Relaxed structures from a DFT study of an O vacancy near the interface of HfO2 on GaN(0001)

They can include metastable forms and reference structures, such as a clean host or a free molecule. Learned potentials proposed many of the starting structures, and made any amorphous part.

A periodic cell (Ga75H4Hf36N75O72, charge -1, net moment 1 μB), relaxed in HSE06:
262
Lattice="11.4785 0 0 -0.4415 11.47 0 0.3635 -0.1144 23.3649" pbc="T T T"
N 6.724 0.425 0.075
N 8.977 2.606 0.083
N 5.788 3.371 0.073
N 2.575 3.969 0.111
N 11.001 4.73 0.13
N 4.905 6.391 0.122
N 1.838 7.028 0.119
N 10.254 7.878 0.081
N 0.997 10.257 0.096
N 0.576 1.591 0.176
N 7.001 8.635 0.199
N 4.168 9.346 0.197
N 8.021 5.634 0.257
N 9.335 10.928 0.316
N 3.681 0.972 0.388
Ga 4.388 4.571 0.711
Ga 0.562 8.428 0.697
Ga 8.819 9.08 0.72
Ga 8.489 0.851 0.779
Ga 10.754 2.92 0.826
Ga 7.556 3.785 0.773
Ga 1.278 5.27 0.797
Ga 9.846 6.109 0.813
Ga 5.841 10.08 0.837
Ga 2.802 10.592 0.77
Ga 5.404 1.627 0.881
Ga 2.252 2.192 0.906
Ga 6.642 6.859 0.948
Ga 3.555 7.608 0.883
Ga -0.334 11.39 0.984
N 8.474 0.765 2.745
N 7.582 3.817 2.745
N 4.45 4.576 2.712
N 0.516 8.395 2.698
N 8.885 9.138 2.717
N 5.387 1.543 2.809
N 2.273 2.258 2.835
N 10.687 3.008 2.788
N 1.365 5.32 2.756
N 9.784 6.103 2.767
N 6.673 6.857 2.848
N 3.582 7.622 2.811
N 5.829 9.978 2.791
N 2.731 10.665 2.759
N -0.37 11.417 2.878
Ga 6.719 0.274 3.429
Ga 3.615 0.978 3.41
Ga 8.908 2.538 3.407
Ga 5.803 3.34 3.395
Ga 2.704 4.062 3.402
Ga 11.092 4.807 3.412
Ga 8.028 5.588 3.427
Ga 4.893 6.335 3.426
Ga 1.801 7.109 3.397
Ga 10.227 7.896 3.379
Ga 7.134 8.668 3.411
Ga 4.061 9.418 3.405
Ga 0.984 10.139 3.426
Ga 9.313 10.914 3.41
Ga 0.509 1.749 3.468
N 6.707 0.24 5.372
N 3.606 0.99 5.362
N 0.501 1.762 5.406
N 8.903 2.529 5.372
N 5.809 3.313 5.351
N 2.709 4.066 5.362
N 11.095 4.82 5.375
N 8.018 5.594 5.378
N 4.914 6.356 5.373
N 1.815 7.114 5.362
N 10.218 7.887 5.35
N 7.135 8.651 5.368
N 4.05 9.406 5.363
N 0.955 10.159 5.38
N 9.328 10.928 5.366
Ga 8.467 0.741 6.016
Ga 5.376 1.515 5.971
Ga 2.279 2.272 5.984
Ga 10.661 3.045 6.035
Ga 7.579 3.808 5.997
Ga 4.477 4.575 5.993
Ga 1.38 5.334 6.01
Ga 9.783 6.108 6.013
Ga 6.682 6.872 6.007
Ga 3.584 7.629 5.999
Ga 0.495 8.382 6.018
Ga 8.895 9.151 6.023
Ga 5.811 9.922 6.002
Ga 2.724 10.675 5.998
Ga 11.097 11.437 6.001
N 5.383 1.499 7.914
N 2.278 2.274 7.933
N 4.485 4.575 7.939
N 2.714 10.678 7.949
N 11.536 -0.015 7.957
N 8.467 0.728 7.972
N 10.668 3.049 8.011
N 7.584 3.804 7.953
N 1.378 5.337 7.98
N 9.775 6.107 7.98
N 6.675 6.877 7.973
N 3.577 7.63 7.965
N 0.483 8.385 7.98
N 8.891 9.159 7.985
N 5.801 9.914 7.954
Ga 3.616 1.003 8.535
Ga 5.805 3.281 8.535
Ga 6.69 0.219 8.583
Ga 0.53 1.753 8.597
Ga 8.889 2.51 8.588
Ga 2.724 4.053 8.551
Ga 11.092 4.85 8.643
Ga 8.002 5.599 8.589
Ga 4.904 6.359 8.596
Ga 1.817 7.123 8.61
Ga 7.125 8.664 8.635
Ga 4.042 9.411 8.596
Ga 0.938 10.182 8.568
Ga 9.352 10.931 8.641
Ga 10.194 7.885 8.651
N 6.696 0.204 10.532
N 3.636 1.011 10.462
N 5.809 3.262 10.465
N 2.758 4.042 10.493
N 7.976 5.593 10.544
N 0.929 10.195 10.508
N 0.561 1.764 10.579
N 8.884 2.487 10.567
N 4.874 6.36 10.567
N 1.794 7.12 10.601
N 10.183 7.884 10.616
N 7.11 8.681 10.594
N 4.026 9.42 10.556
N 9.374 10.939 10.61
N 11.098 4.86 10.662
Ga 5.39 1.496 11.147
Ga 2.364 2.271 11.127
Ga 10.669 3.031 11.073
Ga 7.542 3.792 11.06
Ga 4.521 4.534 11.124
Ga 1.46 5.284 11.143
Ga 6.661 6.897 11.145
Ga 0.464 8.447 11.134
Ga 2.7 10.721 11.08
Ga 8.436 0.673 11.166
Ga 3.559 7.66 11.193
Ga 11.575 -0.021 11.259
Ga 9.698 6.125 11.311
Ga 8.873 9.164 11.342
Ga 5.767 9.944 11.266
O 5.354 1.293 12.95
O 10.588 2.793 12.929
O 7.496 3.69 12.936
H 8.842 9.261 12.9
O 2.494 11.028 12.866
O 2.497 2.389 13.028
O 4.789 4.249 12.961
O 2.055 5.269 12.965
O 6.392 6.896 12.993
O 0.633 8.628 13.017
O 0.329 0.079 13.138
O 8.297 0.615 13.098
O 9.248 6.241 13.089
O 3.381 7.869 13.086
O 5.638 9.935 13.132
Hf 8.804 2.477 13.897
Hf 1.527 7.04 13.907
Hf 0.686 1.932 13.984
Hf 3.913 0.836 14.148
Hf 6.419 5.116 14.1
Hf 5.134 8.055 14.174
Hf 3.331 4.347 14.349
Hf 1.231 10.206 14.346
O 4.689 6.06 14.645
Hf 6.888 11.084 14.621
O 11.432 5.995 14.716
Hf 9.418 6.182 15.023
O 6.821 9.008 14.972
O 8.969 4.094 15.057
O 1.871 0.809 15.155
O 1.469 3.412 15.203
O 3.09 10.467 15.167
O 10.456 1.83 15.365
O 3.97 2.534 15.442
O 5.579 0.409 15.522
O 7.756 1.724 15.523
O 2.398 5.892 15.46
O 1.465 8.277 15.499
O 7.422 6.295 15.579
O 5.979 4.125 15.806
O -0.147 10.15 15.815
O 8.549 10.727 15.859
O 4.314 8.421 16.11
O 9.677 7.94 16.229
Hf 0.685 4.944 16.353
Hf 10.711 0.174 16.67
Hf 5.994 2.241 16.697
Hf 7.834 8.859 16.654
Hf 4.228 10.432 16.841
Hf 9.346 3.126 16.903
O 9.957 5.246 16.866
Hf 2.522 2.191 17.025
Hf 2.986 7.196 16.968
O 6.259 10.188 17.128
Hf -0.012 8.576 17.197
O 2.379 4.287 17.403
Hf 6.619 5.462 17.442
O 4.551 5.9 17.404
O 0.831 1.201 17.544
O 7.515 3.455 17.581
O 11.353 3.598 17.629
O 0.684 6.575 17.556
O 3.543 0.503 17.677
O 6.904 7.498 17.89
O 1.998 8.87 17.905
O 9.807 1.425 18.043
O 4.427 2.845 18.075
O 10.623 10.202 18.201
O 6.06 0.896 18.316
O 8.189 9.577 18.67
O 4.419 9.799 18.811
Hf 3.72 4.729 18.857
Hf 10.365 5.598 18.863
O 8.387 5.774 18.851
O 10.336 7.634 19.122
Hf 11.548 2.246 19.191
O 5.815 4.851 19.241
Hf 6.359 10.564 19.171
O 2.246 2.519 19.314
Hf 4.28 1.192 19.583
O 10.063 3.683 19.651
Hf 7.919 7.601 19.692
Hf 2.864 8.932 19.723
Hf 9.631 10.485 19.952
O 2.304 10.736 20.316
O 8.326 0.16 20.415
O 11.339 0.604 20.378
O 1.704 4.995 20.351
O 6.427 8.905 20.428
O 5.682 0.063 20.713
O 5.54 2.51 20.667
O 1.336 7.795 20.775
O 4.012 4.715 21.039
O 9.033 8.758 21.008
Hf 6.174 4.418 21.132
O 10.195 5.854 21.065
O 3.996 7.895 21.115
O 6.918 6.461 21.176
O 11.197 9.852 21.184
O 0.28 2.943 21.259
O 7.941 3.381 21.271
Hf 10.833 7.839 21.289
O 2.983 1.454 21.394
Hf 2.231 3.306 21.444
Hf 2.662 6.409 21.389
Hf 7.058 1.334 21.482
Hf 1.438 -0.06 21.62
Hf 10.002 3.892 21.679
Hf 5.791 8.013 22.07
H 8.262 5.76 22.635
H 3.989 0.958 22.736
H 9.796 10.822 22.672

A periodic cell (Ga75H4Hf36N75O73), relaxed in r2SCAN:
263
Lattice="11.4785 0 0 -0.4415 11.47 0 0.3635 -0.1144 23.3649" pbc="T T T"
N 6.745 0.45 0.134
N 5.748 3.441 0.137
N 10.271 7.872 0.068
N 1.011 10.284 0.115
N 0.617 1.707 0.223
N 8.938 2.625 0.152
N 2.582 4.027 0.229
N 10.95 4.739 0.246
N 4.881 6.444 0.175
N 1.859 7.084 0.213
N 7.039 8.67 0.21
N 4.187 9.389 0.24
N 8.001 5.655 0.285
N 9.359 10.975 0.302
N 3.666 1.03 0.357
Ga 0.559 8.453 0.7
Ga 8.868 9.106 0.691
Ga 8.502 0.867 0.833
Ga 7.518 3.824 0.82
Ga 4.365 4.633 0.784
Ga 1.243 5.322 0.831
Ga 9.823 6.14 0.844
Ga 2.816 10.638 0.764
Ga 0.136 -0.002 0.944
Ga 5.394 1.674 0.87
Ga 10.732 2.955 0.894
Ga 3.551 7.67 0.938
Ga 5.861 10.11 0.858
Ga 2.277 2.256 0.982
Ga 6.649 6.892 0.969
N 0.502 8.44 2.713
N 8.889 9.182 2.707
N 8.469 0.798 2.782
N 5.377 1.58 2.808
N 10.666 3.039 2.846
N 7.565 3.856 2.783
N 4.441 4.628 2.772
N 1.343 5.366 2.802
N 9.76 6.15 2.801
N 5.831 10.017 2.811
N 2.732 10.715 2.759
N 0.066 -0.005 2.855
N 2.275 2.297 2.897
N 6.665 6.903 2.866
N 3.576 7.673 2.861
Ga 6.707 0.315 3.439
Ga 3.618 1.015 3.429
Ga 8.887 2.575 3.433
Ga 5.786 3.374 3.412
Ga 2.685 4.114 3.425
Ga 11.069 4.85 3.425
Ga 8.012 5.631 3.447
Ga 1.785 7.155 3.405
Ga 10.217 7.942 3.384
Ga 7.142 8.714 3.41
Ga 4.059 9.469 3.413
Ga 0.974 10.187 3.407
Ga 9.318 10.949 3.407
Ga 0.498 1.781 3.482
Ga 4.888 6.389 3.45
N 6.688 0.288 5.385
N 3.599 1.031 5.375
N 0.477 1.795 5.417
N 8.873 2.57 5.388
N 5.793 3.348 5.364
N 2.688 4.107 5.381
N 11.066 4.86 5.388
N 7.994 5.637 5.393
N 4.905 6.404 5.393
N 1.796 7.157 5.371
N 10.195 7.934 5.357
N 7.122 8.697 5.369
N 4.039 9.455 5.37
N 0.938 10.204 5.366
N 9.308 10.968 5.366
Ga 11.516 -0.002 5.994
Ga 8.45 0.783 6.019
Ga 5.361 1.559 5.991
Ga 2.258 2.305 5.973
Ga 10.632 3.081 6.026
Ga 7.557 3.851 6.007
Ga 4.462 4.616 5.978
Ga 1.353 5.375 5.998
Ga 9.759 6.154 6.009
Ga 6.673 6.923 6.013
Ga 3.566 7.675 5.988
Ga 0.474 8.427 6.002
Ga 8.875 9.196 6.028
Ga 5.801 9.968 6
Ga 2.704 10.717 5.985
N 11.498 0.005 7.943
N 5.358 1.554 7.94
N 2.24 2.295 7.916
N 4.467 4.614 7.911
N 3.557 7.671 7.949
N 2.687 10.718 7.927
N 8.44 0.779 7.975
N 10.619 3.079 7.991
N 7.56 3.855 7.957
N 1.346 5.362 7.963
N 9.746 6.152 7.968
N 6.667 6.931 7.974
N 0.454 8.421 7.958
N 8.856 9.202 7.991
N 5.786 9.969 7.953
Ga 3.582 1.035 8.522
Ga 5.787 3.349 8.542
Ga 2.709 4.077 8.495
Ga 0.915 10.214 8.541
Ga 6.673 0.273 8.588
Ga 0.475 1.781 8.555
Ga 8.847 2.558 8.609
Ga 11.046 4.874 8.6
Ga 7.983 5.643 8.596
Ga 4.893 6.393 8.55
Ga 1.787 7.156 8.564
Ga 10.166 7.926 8.637
Ga 4.02 9.462 8.559
Ga 9.31 10.974 8.642
Ga 7.093 8.717 8.653
N 2.74 4.041 10.421
N 6.669 0.288 10.544
N 3.587 1.036 10.455
N 0.469 1.773 10.514
N 5.79 3.369 10.475
N 7.967 5.646 10.548
N 4.88 6.385 10.496
N 1.766 7.13 10.54
N 4.002 9.474 10.507
N 0.91 10.214 10.471
N 8.821 2.552 10.593
N 11.033 4.866 10.591
N 10.148 7.927 10.593
N 7.054 8.748 10.632
N 9.307 10.982 10.604
Ga 2.257 2.279 11.033
Ga 1.392 5.272 10.99
Ga 5.346 1.597 11.074
Ga 10.621 3.052 11.079
Ga 7.51 3.875 11.141
Ga 4.463 4.605 11.106
Ga 6.642 6.927 11.132
Ga 3.563 7.677 11.055
Ga 0.441 8.465 11.101
Ga 2.659 10.738 11.069
Ga 11.531 -0.025 11.199
Ga 8.409 0.744 11.227
Ga 5.706 10.048 11.245
Ga 9.698 6.163 11.292
Ga 8.848 9.207 11.353
O 1.832 5.084 12.778
O 5.342 1.673 12.873
O 2.154 2.34 12.905
O 10.504 2.76 12.937
O 3.547 7.742 12.891
O 0.668 8.55 12.948
H 8.855 9.291 12.9
O 2.59 10.936 12.899
O 4.594 4.454 12.999
O 6.437 6.9 12.978
O -0.131 11.395 13.042
O 7.492 3.874 13.061
O 9.378 6.199 13.087
O 8.334 0.741 13.171
O 5.392 10.282 13.156
Hf 1.644 6.927 13.674
Hf 4.398 0.464 14.029
Hf 0.465 1.7 14.009
Hf 8.778 2.652 13.982
Hf 5.254 8.261 13.991
Hf 2.96 3.852 14.054
Hf 6.165 5.192 14.208
Hf 1.315 10.053 14.381
O 0.063 6.143 14.712
O 7.023 9.11 14.791
Hf 7.209 11.159 14.813
O 4.844 6.47 14.915
Hf 9.482 6.121 15.016
O 2.541 5.557 15.141
O 2.129 8.216 15.067
O 3.76 2.153 15.195
O 1.266 3.217 15.196
O 9.369 4.051 15.342
O 1.286 0.468 15.376
O 10.383 1.603 15.399
O 3.003 10.645 15.367
O 5.783 0.35 15.591
O 7.85 1.739 15.627
O 7.493 6.069 15.626
O 5.862 3.988 15.821
O -0.007 9.599 15.843
O 4.672 8.635 15.877
O 8.737 10.675 15.997
O 9.475 7.937 16.122
Hf 0.782 4.952 16.313
Hf 3.368 7.1 16.407
Hf 7.701 8.74 16.666
Hf 10.686 11.37 16.655
Hf 2.597 2.044 16.919
Hf 6.002 2.14 16.862
Hf 9.324 2.618 16.99
O 10.511 5.949 16.974
Hf 4.205 10.283 16.988
O 1.389 6.729 17.149
Hf 11.244 8.017 17.187
O 6.31 10.159 17.207
O 2.354 4.07 17.298
Hf 6.572 5.319 17.45
O 4.551 5.775 17.406
O 7.531 3.323 17.621
O 11.032 3.677 17.628
O 0.945 1.244 17.728
O 2.878 8.762 17.658
O 3.575 0.426 17.814
O 6.782 7.39 17.913
O 4.353 2.724 18.01
O 9.936 1.061 18.086
O 10.84 9.921 18.205
O 6.225 0.899 18.482
O 8.276 9.41 18.629
O 8.32 5.678 18.723
Hf 3.634 4.603 18.863
Hf 10.194 5.326 18.911
O 10.825 7.306 19.11
O 4.52 10.05 19.052
Hf 6.539 10.529 19.224
Hf 11.551 2.254 19.298
O 5.755 4.665 19.261
O 3.017 6.469 19.412
O 1.896 3.214 19.56
O 9.905 3.462 19.734
Hf 2.997 8.681 19.653
Hf 4.38 0.745 19.754
Hf 7.808 7.464 19.755
Hf 9.775 10.367 19.858
O 11.508 0.482 20.306
O 2.441 10.53 20.339
O 8.478 0.062 20.455
O 6.514 8.856 20.463
O 5.527 2.3 20.798
O 9.181 8.523 20.804
O 1.483 7.9 20.887
O 5.428 11.359 20.907
O 9.954 5.773 21.027
O 3.858 4.527 21.059
O 2.864 1.409 21.164
Hf 6.038 4.227 21.174
O 6.815 6.366 21.191
Hf 10.986 7.647 21.24
O 4.097 7.938 21.163
O 11.199 9.728 21.203
O 7.87 3.321 21.33
O 1.237 5.177 21.33
O 11.542 2.769 21.389
Hf 7.188 1.244 21.529
Hf 2.758 6.34 21.514
Hf 1.084 11.231 21.542
Hf 2.001 3.291 21.637
Hf 9.905 3.837 21.766
Hf 5.807 8.012 22.129
H 3.973 1.04 22.709
H 8.238 5.755 22.655
H 9.777 10.913 22.651
